{"compound": "InSe", "system": "sheet", "method": "HSE06@PBE", "E_vac − E_CBM [eV]": 4.32}
{"compound": "monoclinic CaBAs", "space_group": "#12", "system": "-2.4% biaxial strain parallel to (001)", "method": "DFT-r2SCAN", "maximum distance from As to its first-shell neighbors [Å]": 2.767, "out-of-plane strain ε_⊥ for the (001) orientation [%]": 3.403}
{"compound": "trigonal MgCo7O8", "space_group": "#156", "system": "under uniaxial strain of +1.5% in the [0001] direction", "method": "PBEsol+U", "remark": "not the ground state", "net magnetic moment μ [μB per atom]": 1.31}
{"compound": "W4As3Te2Br3", "space_group": "Pm", "method": "PBE+D3(BJ)", "atomic volume [Å3/atom]": 21.8}
{"compound": "monoclinic AgCd2InSe4", "space_group": "#8", "method": "MACE-MPA-0 (machine-learned potential)", "remark": "without LO-TO splitting", "highest Γ-point phonon frequency [cm-1]": 197}
{"compound": "LiAu2Sb2", "space_group": "I4/mmm", "system": "at 0.5 GPa", "method": "PET-OMat-S (machine-learned potential)", "atomic volume [Å3/atom]": 25.0}
{"compound": "Ge4SSe3", "space_group": "Pm", "method": "GW (G₀W₀@PBEsol)", "calculated minimum direct band gap [eV]": 1.293}
{"compound": "LuAgSe2", "space_group": "P212121", "method": "DFT-PBEsol", "enthalpy of formation [eV per atom]": -1.14}